DFT results

Within MACE-MPA-0 (machine-learned potential), LuGaO3 (C2/m) is found to have a mean atomic volume of 12 Å³/atom.

Within PBE+D3(BJ), Mo₂S₃Se₅W₂ (Cm, monoclinic) is found to have a mean atomic volume of 19 Å³/atom.

Within PBE, Si2CGe (Cm) is found to have a mean atomic volume of 15 Å³/atom.

Ga2AlP2As (P3m1) was studied in PBEsol, where its mean atomic volume equals 21 Å³/atom.

In4AlP4As (Imm2) was studied in PBE, where its mean atomic volume equals 26 Å³/atom.

BaNbS₃ (P6₃/mmc, hexagonal) was studied in PBEsol, where its mean atomic volume equals 22 Å³/atom.

GaLi₂PTe (P4/mmm, tetragonal) was studied in PET-OMat-S (machine-learned potential), where its mean atomic volume equals 20 Å³/atom.

Within r2SCAN, HgMoTa₂ (Fm-3m, cubic) (at 12 GPa) is found to have a mean atomic volume of 17 Å³/atom.